Task: estimate the r2SCAN+U result for BiCoPdO6 [P-31c].
Answer: electric field gradient (EFG) Vzz at bismuth nuclei -7.62 ×10²¹ V/m², η of the EFG at Bi 0.00, modulus of the bismuth nuclear quadrupole coupling e²Qq/h 77.8 MHz, Bi NQR frequency ν_NQR (highest line) 13.0 MHz, electric field gradient (EFG) Vzz at cobalt nuclei -0.01 ×10²¹ V/m² and electric field gradient (EFG) Vzz at oxygen nuclei -13.6 ×10²¹ V/m²

Task: estimate the r²SCAN result for CeNiGa6 [P4/mmm].
Answer: electric field gradient (EFG) Vzz at nickel nuclei -0.96 ×10²¹ V/m², η of the EFG at Ni 0.00, modulus of the nickel nuclear quadrupole coupling e²Qq/h 3.76 MHz and Ni NQR frequency ν_NQR (highest line) 1.88 MHz